DFT results

PBEsol on rescaled r2SCAN geometries run on ruthenium [P63/mmc, #194], freestanding 0.94 nm thick membrane with (10-10) surface orientation, made, 8 atomic layers thick, outermost Ru layer on each side 0.78 Å from the subsurface layer before relaxation (remark: not checked against measurements) finished: formation energy per atom relative to the parent bulk crystal at 0 K = 0.612 eV/atom, energy relative to bulk, normalised to the nominal surface area (T = 0 K) = 3.43 J/m2